First-principles data

TASK predicts that Al2Ga3N3P2 (space group R3m, rhombohedral) has a near-Fermi-level density of states (DOS, window half-width ≈ 0.2 eV) of 0.030 states/eV per atom.